DFT results

r2SCAN meta-GGA predicts that a Ga atom (bonded to 5 O; to 4 O without the defect; 2.15 Å from the defect) at an O vacancy (charge +2; the missing O was bonded to 1 In and 2 Ga; nearest metals Ga at 2.1 Å, Ga at 2.4 Å, Ga at 2.8 Å, In at 3.2 Å and Ga at 3.4 Å) in In-Ga-O in the amorphous phase (In:Ga at. ratio 1:2) (remark: such values missed their lab check; a learned potential made the glass; includes a lasting rearrangement of the glass) has a quadrupole coupling C_Q of ⁷¹Ga of 24.9 MHz and a field-gradient asymmetry η of 0.24.

LAK on r2SCAN geometries predicts that a Ga atom (bonded to 4 O at 1.81 to 1.87 Å) (the highest in coupling of 3 such) in Ga-Zn-O in the amorphous phase (Ga:Zn at. ratio 5:1) (pristine, quenched model 5) (remark: such values missed their lab check; a learned potential made the glass) has a quadrupole coupling C_Q of ⁷¹Ga of 12.5 MHz.

HSE06 on r2SCAN geometries gives a Ga atom (with a share of the trapped electrons; neighbours O at 1.83, 1.89 and 1.95 Å; nearest metal Ga at 2.52 Å; 1.42 Å from the defect) at an O vacancy (charge 0; the missing O was bonded to 3 Ga; nearest metals Ga at 1.4 Å, Ga at 1.8 Å, Ga at 2.2 Å, Ga at 2.8 Å and Ga at 3.0 Å) in Ga2O3 (amorphous) (remark: such values missed their lab check; a learned potential made the glass) a quadrupole coupling C_Q of ⁷¹Ga of 19.7 MHz and a field-gradient asymmetry η of 0.62.

LAK on r2SCAN geometries gives a Ga atom (bonded to 4 O at 1.82 to 1.89 Å) (the highest in coupling of 5 such) in In-Ga-O in the amorphous phase (In:Ga at. ratio 1:5) (pristine, quenched model 6) (remark: such values missed their lab check; a learned potential made the glass) a quadrupole coupling C_Q of ⁷¹Ga of 11.6 MHz.

r2SCAN with semicore states predicts that a Ga atom (bonded to 5 O at 1.89 to 2.02 Å) in a-In–Ga–Zn–O with cation ratio In:Ga:Zn = 1:4:1 (pristine, quenched model 3) (remark: such values missed their lab check; a learned potential made the glass) has a quadrupole coupling C_Q of ⁷¹Ga of -13.2 MHz.

HSE06 on r2SCAN geometries gives a Ga atom (with a share of the trapped electrons; neighbours O at 1.83, 1.85 and 1.94 Å; nearest metal In at 2.57 Å; 1.59 Å from the defect) at an O vacancy (charge 0; the missing O was bonded to 1 In and 2 Ga; nearest metals In at 1.3 Å, Ga at 1.6 Å, In at 3.5 Å, Ga at 3.5 Å and Ga at 3.5 Å) in In-Ga-O in the amorphous phase (In:Ga at. ratio 1:1) (remark: such values missed their lab check; a learned potential made the glass; includes a lasting rearrangement of the glass) a quadrupole coupling C_Q of ⁷¹Ga of 19.3 MHz and a field-gradient asymmetry η of 0.70.

HSE06 on r2SCAN geometries predicts that a Ga atom (bonded to 6 O; to 4 O without the defect; 3.70 Å from the defect) at interstitial H (charge -1; as H on metal; nearest metals Ga at 1.6 Å, Zn at 2.2 Å, Zn at 2.6 Å, Ga at 3.1 Å and Ga at 3.2 Å) in a-In–Ga–Zn–O with cation ratio In:Ga:Zn = 1:2:1 (remark: such values missed their lab check; a learned potential made the glass; usually not the lowest form at this charge; includes a lasting rearrangement of the glass) has a quadrupole coupling C_Q of ⁷¹Ga of -30.8 MHz.

LAK on r2SCAN geometries predicts that a Ga atom (bonded to 5 O at 1.87 to 2.03 Å) in Ga-Zn-O in the amorphous phase (Ga:Zn at. ratio 2:1) (pristine, quenched model 8) (remark: such values missed their lab check; a learned potential made the glass) has a quadrupole coupling C_Q of ⁷¹Ga of -9.8 MHz.

LAK on r2SCAN geometries gives a Ga atom (bonded to 4 O at 1.86 to 1.92 Å) in Ga-Zn-O in the amorphous phase (Ga:Zn at. ratio 1:1) (pristine, quenched model 6) (remark: such values missed their lab check; a learned potential made the glass) a quadrupole coupling C_Q of ⁷¹Ga of -15.8 MHz.

LAK on r2SCAN geometries gives a Ga atom (neighbours O at 1.86, 1.92 and 2.05 Å; H at 1.71 Å; nearest metal Ga at 2.58 Å; 1.43 Å from the defect) at an O vacancy holding one H (charge -1; as H on metal; the missing O was bonded to 2 Ga and 1 Zn; nearest metals Ga at 1.4 Å, Ga at 1.6 Å, Zn at 1.7 Å, Zn at 3.2 Å and Zn at 3.3 Å) in Ga-Zn-O in the amorphous phase (Ga:Zn at. ratio 1:5) (remark: such values missed their lab check; a learned potential made the glass; it may ionize in a larger cell; metals trap two of the electrons, and in HSE06 such forms are almost never as stable as charge +1) a quadrupole coupling C_Q of ⁷¹Ga of 9.9 MHz and a field-gradient asymmetry η of 0.65.

HSE06 on r2SCAN geometries gives a Ga atom (bonded to 4 O; 3.56 Å from the defect) at an O vacancy holding one H (charge +1; as H on metal; the missing O was bonded to 2 In, 1 Ga and 1 Zn; nearest metals Ga at 1.6 Å, Zn at 2.1 Å, In at 2.4 Å, In at 2.5 Å and Ga at 3.2 Å) in amorphous In-Ga-Zn oxide (In:Ga:Zn = 4:1:1) (remark: such values missed their lab check; a learned potential made the glass) a quadrupole coupling C_Q of ⁷¹Ga of 12.3 MHz.

LAK on r2SCAN geometries gives a Ga atom (bonded to 4 O; 2.92 Å from the defect) at interstitial H (charge +1; as a hydroxyl; nearest metals Ga at 2.5 Å, In at 2.7 Å, Ga at 2.9 Å, In at 3.1 Å and Zn at 3.1 Å) in amorphous InGaZnO4 (cooled at 3 K/ps) (remark: such values missed their lab check; a learned potential made the glass) a quadrupole coupling C_Q of ⁷¹Ga of 20.2 MHz.

LAK on r2SCAN geometries predicts that a Ga atom (bonded to 4 O; 3.65 Å from the defect) at interstitial H (charge +1; as a hydroxyl; nearest metals In at 2.6 Å, Zn at 2.7 Å, In at 2.7 Å, Ga at 2.7 Å and In at 3.0 Å) in a-In–Ga–Zn–O with cation ratio In:Ga:Zn = 2:1:2 (remark: such values missed their lab check; a learned potential made the glass) has a quadrupole coupling C_Q of ⁷¹Ga of 18.2 MHz.

r2SCAN meta-GGA predicts that a Ga atom (bonded to 5 O; 3.43 Å from the defect) at an O vacancy holding two H (charge +2; as one H on metal and a hydroxyl; the missing O was bonded to 1 In, 2 Ga and 1 Zn; nearest metals Ga at 1.8 Å, Ga at 2.3 Å, In at 2.4 Å, Zn at 2.8 Å and Ga at 3.4 Å) in a-In–Ga–Zn–O with cation ratio In:Ga:Zn = 2:3:1 (remark: such values missed their lab check; a learned potential made the glass; the sign means little, as η is near 1) has a quadrupole coupling C_Q of ⁷¹Ga of -13.6 MHz and a field-gradient asymmetry η of 1.

HSE06 on r2SCAN geometries predicts that a Ga atom (bonded to 4 O; 3.77 Å from the defect) at an O vacancy holding one H (charge +1; as H on metal; the missing O was bonded to 4 In; nearest metals In at 2.0 Å, In at 2.2 Å, In at 2.4 Å, In at 2.6 Å and In at 3.3 Å) in In-Ga-O in the amorphous phase (In:Ga at. ratio 3:1) (remark: such values missed their lab check; a learned potential made the glass) has a quadrupole coupling C_Q of ⁷¹Ga of -28.3 MHz.

LAK on r2SCAN geometries gives a Ga atom (bonded to 5 O at 1.91 to 1.98 Å) in a-In–Ga–Zn–O with cation ratio In:Ga:Zn = 3:2:1 (pristine, quenched model 3) (remark: such values missed their lab check; a learned potential made the glass) a quadrupole coupling C_Q of ⁷¹Ga of 25.0 MHz.

HSE06 on r2SCAN geometries predicts that a Ga atom (bonded to 5 O; 3.68 Å from the defect) at an O vacancy with one H 3.9 Å away (charge -1; as H on metal; the missing O was bonded to 1 Ga and 3 Zn; the metals nearest to the vacant site are Ga at 1.6 Å, Zn at 1.6 Å, Ga at 2.0 Å, Ga at 3.2 Å and Ga at 3.3 Å) in a-In–Ga–Zn–O with cation ratio In:Ga:Zn = 1:3:2 (remark: such values missed their lab check; a learned potential made the glass; it may ionize in a larger cell; metals trap two of the electrons, and in HSE06 such forms are almost never as stable as charge +1) has a quadrupole coupling C_Q of ⁷¹Ga of 36.9 MHz.